Within RPBE//rev-vdW-DF2, the reaction Rh(MeCp)(chd)* → Rh(cyclo[CH2CHCHCHCHCH])(MeCp)* + H* on Rh(111) (chd: 1,3-cyclohexadiene) (remark: the reactant is unbound in this method, so this means little) is found to have an activation barrier from the adsorbed reactant of 0.61 eV.
dissociation of adsorbed CH3Cl into CH3* and Cl* on Si-terminated t-WSi2(112) (tetragonal) was studied in rev-vdW-DF2 (remark: this method missed its lab check), where its activation barrier from the adsorbed reactant equals 0.58 eV and its energy of the transition state relative to the gas-phase reactant equals 0.22 eV.